DFT results

Si dangling bond back-bonded to three Si atoms near the HfSiO₄/Si(001) interface, at a depth of 0.6 Å in Si, measured from interface 2 between its lower (001) face and HfSiO₄ / hybrid DFT (HSE06) (remark: one site in one model; this method failed its lab check) / ε(+1/0) − E_VBM, Si: 0.09 eV / trap level depth E_c − E_t for the +1/0 transition, relative to E_c of silicon: 1.04 eV / thermodynamic transition level ε(+1/0) relative to the valence band maximum of amorphous HfSiO₄: 3.42 eV / E_CBM(a-HfSiO₄) − ε(+1/0): 2.48 eV / ε(0/-1) − E_VBM, Si: 0.85 eV / trap level depth E_c − E_t for the 0/-1 transition, relative to E_c of silicon: 0.27 eV
Si₄O₅N₂ layer on Si(001), Si dangling bond (backed by three Si, a centre of the Pb family) with added S near the interface, Si side of interface 1, d = 0.9 Å / TASK (remark: one site in one model; a lower structure may be missing; the passivant also bonds to other atoms; a nearby site is lower; a lower state of another sort isn't counted; includes a wider rearrangement of the stack; the same calculation in HSE06 missed its lab check) / ε(+1/-1) − E_VBM, Si: 0.77 eV
SiO2 on Si(001) under 1.5% biaxial tension, Si dangling bond (backed by three Si, a centre of the Pb family) near the interface, Si side of interface 1, d = 0.9 Å / TASK (remark: one site in one model; the same calculation in HSE06 failed its lab check) / ε(0/-1) − E_VBM, Si: 0.50 eV
Si vacancy with added 2 H near the interface of Si3N4 on Si(001), Si side of interface 1, d = 3.8 Å / TASK (remark: one site in one model; one charge is only metastable; the same calculation in HSE06 missed its lab check) / ε(+2/+1) − E_VBM, Si: -0.17 eV / ε(-1/-2) − E_VBM, Si: 1.19 eV
oxygen vacancy (V_O) in the vicinity of the HfO₂/Si(001) interface, bottom Si(001)/a-HfO₂ interface #2, 5.2 Å into the a-HfO₂, site bonded to 3 Hf / HISS (remark: one site in one model; a metastable level in HSE06; the glass itself may hold the carrier; the same calculation in HSE06 missed its lab check) / ε(+1/0) − E_VBM, Si: 1.33 eV
H_i near the interfaces of Hf₀.₅Zr₀.₅O₂ with a SiO₂ interlayer on Si(001), d = 6.5 Å into Si from interface 1, upper SiO₂/Si(001) face, 2-fold Si coordination for q = +1, 1-fold for q = -1 / TASK (remark: one site in one model; a metastable level in HSE06; the same calculation in HSE06 missed its lab check) / ε(0/-1) − E_VBM, Si: 0.61 eV